Computed values

tetragonal Ge2Sc3 (P4/mbm, #127) by r²SCAN → product of resistivity and electron mean free path along the least favourable axis 40.7 ×10⁻¹⁶ Ω m²
Nb8V2W (C2/m) by r²SCAN → Nb 4d PDOS per atom integrated over occupied states 4.3, DOS-weighted average of E − EF over occupied Nb 4d states -1.81 eV, V 3d PDOS per atom integrated over occupied states 3.8, DOS-weighted average of E − EF over occupied V 3d states -1.36 eV, W 5d PDOS per atom integrated over occupied states 4.9, DOS-weighted average of E − EF over occupied W 5d states -1.96 eV